DFT results

* NaCNS (Pnma): r²SCAN+D3(BJ) calculated direct gap E_g,dir 4.694 eV
* sodalite-type Cd4Al6O12Te, mercury replacing aluminum, site fraction 1/12: HSE (remark: doubtful: it includes the strain energy of another functional's geometry) substitution energy E_sub 10.0 eV
* CdIn2GeAs4 (I-42m), (100) surface, 9.0 Å film: MACE-MPA-0+D3(BJ) (machine-learned potential) surface energy σ 1.0 J/m2
* Al3InGa2Te6 (Cm): AM05 (remark: doubtful: it includes the strain energy of another functional's geometry) ΔE_f -0.2 eV/atom
* ZrInTe (P4/nmm): HSE electronic density of states near the Fermi level (within about 0.4 eV) 0.418 states/eV per atom
* Hf6PtAl2 (P-62m), neutral H interstitial, 27-atom cell, from the pure elements: HSE (remark: doubtful: it includes the strain energy of another functional's geometry) formation energy -0.8 eV
* CaCu4P2 (R-3m), silicon replacing phosphorus, site fraction 1/8: HSE (remark: doubtful: it includes the strain energy of another functional's geometry) substitution energy E_sub 1.1 eV
* Y2ScAlN4 (C2/m), lanthanum replacing yttrium, site fraction 1/8: HSE12 (remark: doubtful: the cells may differ in a second way, such as a distortion that only some of them made, so their differences needn't come from the stated change) calculated largest energy gap near the Fermi level 1.910 eV, calculated gap between the highest occupied and lowest unoccupied levels 1.910 eV
* Ti2AlC MAX phase, yttrium replacing titanium, site fraction 1/16: HSE electronic density of states near the Fermi level (within about 0.4 eV) 0.298 states/eV per atom
* Fe5Co(11-20) surface (P-3m1), 5.9 Å thick film: HSE12s (remark: doubtful: it includes the strain energy of another functional's geometry) surface energy σ 1.9 J/m2
* HfNb6Mo2 (C2/m): HSE electronic density of states near the Fermi level (within about 0.2 eV) 0.915 states/eV per atom
* Sc6AsS5 (C2/m): r²SCAN avg. distance from Sc to its 6 NNs 2.628 Å
* HfCoSi2(100) surface (Cmcm), 9.3 Å thick film: HSE calculated energy band gap 0.0 eV
* CuAsF5 (C2/c): DFT-LDA (remark: not the ground state) maximum atom-resolved spin moment 0.000 μ_B
* Cd6S2Se3Te (Pm), neutral sulfur-on-selenium antisite defect (site 3 of 3), 24-site supercell, all Δμ = 0 relative to the elemental phases: r²SCAN formation energy -0.1 eV
* La2WO6 (P21/c), chlorine replacing oxygen (site 2 of 3), 4.17% Cl-doped: r²SCAN+rVV10 (remark: doubtful: differences from other cells or methods may come from unequal k-meshes, smearings or other settings) maximum atom-resolved spin moment 0.410 μ_B
* K2TiBr4I2 (C2/m), zirconium replacing titanium, site fraction 1/4: r²SCAN calculated largest energy gap near the Fermi level 1.610 eV, calculated gap between the highest occupied and lowest unoccupied levels 1.610 eV
* Mg2CdHgSe4 (Cm): HSE average electron effective mass 0.12 m_0
* CrNiP(010) surface (Pnma), 3.5 Å thick film: GGA-PBEsol (remark: not the ground state) avg. NN distance r_NN 2.251 Å, film thickness t from the outermost nuclear positions 2.003 Å, minimum nearest-neighbour distance 2.209 Å
* IrCo5Al2 (Amm2), neutral aluminum-on-cobalt antisite defect (site 1 of 3), 32-site supercell, all Δμ = 0 relative to the elemental phases: MACE-MPA-0 (machine-learned potential) (remark: doubtful: the cells may differ in a second way, such as a distortion that only some of them made, so their differences needn't come from the stated change) formation energy -0.8 eV
* Sc4BiSb2 (I-42d), neutral scandium self-interstitial, 28-site supercell, all Δμ = 0 relative to the elemental phases: GGA-PBEsol formation energy 2.5 eV
* Ti23PdIr8 (I-4m2): rMS-RPBEl electronic density of states near the Fermi level (within about 0.4 eV) 1.192 states/eV per atom
* ZnIn2SnSb4 (I-42m), (100) surface, 6.4 Å film: GGA-PBEsol (remark: doubtful: the gap is so narrow that the bands may be crossed or inverted) calculated energy band gap 0.1 eV
* MgScCu2(110) surface (Fm-3m), 4.5 Å thick film: GGA-PBEsol electronic density of states near the Fermi level (within about 0.2 eV) 1.034 states/eV per atom